Task: estimate the rev-vdW-DF2 result for the reaction Ru(cymene)(chd)* → Ru(chd)* + cymene* on Ru(0001) precovered with 0.6 cymene per nm² (1.59 nm² cell, chd: 1,3-cyclohexadiene, cymene: p-cymene) (remark: the barrier may be too high, as the path starts above the reactants' lowest state).
Answer: Ru–C distance in the transition state, breaking bond 2.19 Å, modulus of the imaginary harmonic frequency of the transition structure on a rigid slab 56 cm-1, Bader charge on the adsorbate in the transition state (net) -0.45 e and zero-point energy correction to the forward activation energy -0.07 eV

Task: estimate the rev-vdW-DF2 result for the reaction Ru(cyclo[CCHCHCHCH])(Cp)* → Ru(Cp)* + cyclo[CCHCHCHCH]* on Al-terminated RuAl(100).
Answer: Ru–C distance in the transition state, breaking bond 3.15 Å, modulus of the imaginary harmonic frequency of the transition structure on a rigid slab 100 cm-1, Bader charge on the adsorbate in the transition state (net) -2.68 e and zero-point energy correction to the forward activation energy -0.04 eV

Q: What does rev-vdW-DF2 give for the reaction Ru(tmm)* → Ru* + tmm* on Ru/Si-terminated CsCl-type RuSi(110) (tmm: trimethylenemethane)?
A: The Ru–C distance in the transition state, breaking bond is 2.92 Å, the modulus of the imaginary harmonic frequency of the transition structure on a rigid slab is 73 cm-1, the Bader charge on the adsorbate in the transition state (net) is -1.53 e and the zero-point energy correction to the forward activation energy is -0.06 eV.